Simulation summary

Pb6STe5 (C2/m), +2% biaxial strain in the (010) plane, other dimensions held by DFT-r2SCAN => mean nearest-neighbor separation 3.207 Å, shortest bond length from S to its first coordination sphere 3.102 Å, largest S–ligand distance in the first coordination shell 3.132 Å
AuPbSb (F-43m), on the lattice of AuSnSb by DFT-r2SCAN => mean nearest-neighbor separation 2.939 Å, average Pb-site bond length (4 nearest neighbors) 2.939 Å
TlPbI3 (Cmcm), (001) in-plane biaxial strain of +3.6%, no out-of-plane cell relaxation by DFT-r2SCAN => mean nearest-neighbor separation 3.325 Å, shortest bond length from Pb to its first coordination sphere 3.259 Å, largest Pb–ligand distance in the first coordination shell 3.299 Å
MgSbF5 (P-1), at the lattice parameters of MgAuF5 by DFT-PBEsol (remark: doubtful) => mean nearest-neighbor separation 2.009 Å
In5AlP2As4 (P4mm), ε = +2% along [110], all other strain components zero by DFT-PBEsol => mean nearest-neighbor separation 2.687 Å, shortest bond length from Al to its first coordination sphere 2.541 Å, largest Al–ligand distance in the first coordination shell 2.822 Å
AgCo4 (I4/m), at the lattice parameters of RhCo4 by DFT-PBEsol => mean nearest-neighbor separation 2.401 Å, average Ag-site bond length (12 nearest neighbors) 2.536 Å
Ga2S2Te (R-3m), -3% biaxial strain in the (0001) plane, other dimensions held by r2SCAN+D3(BJ) => mean nearest-neighbor separation 2.446 Å, shortest bond length from Ga to its first coordination sphere 2.328 Å, largest Ga–ligand distance in the first coordination shell 2.328 Å
hexagonal Be3N2, (0001) in-plane biaxial strain of +3%, no out-of-plane cell relaxation by DFT-HSE06 => mean nearest-neighbor separation 1.705 Å, shortest bond length from N to its first coordination sphere 1.666 Å, largest N–ligand distance in the first coordination shell 1.846 Å
TaNbAu8Ag2 (P4/mmm), +1.5% uniaxial strain along [001], other dimensions held by DFT-r2SCAN => mean nearest-neighbor separation 2.898 Å, shortest bond length from Ta to its first coordination sphere 2.874 Å, largest Ta–ligand distance in the first coordination shell 2.916 Å
CaIrO3-type Ga2O3 (Cmcm), on the lattice of Mn2O3 by DFT-r2SCAN => mean nearest-neighbor separation 1.982 Å, average distance from the Ga site to its first coordination shell 2.120 Å
TiVS4 (P-3m1), on the lattice of HfVS4 by rVV10 => mean nearest-neighbor separation 2.451 Å, average Ti-site bond length (6 nearest neighbors) 2.463 Å
Al7P4Sb3 (R3), (11-20) in-plane biaxial strain of -3%, no out-of-plane cell relaxation by DFT-HSE06 => mean nearest-neighbor separation 2.387 Å, shortest bond length from Sb to its first coordination sphere 2.573 Å, largest Sb–ligand distance in the first coordination shell 2.613 Å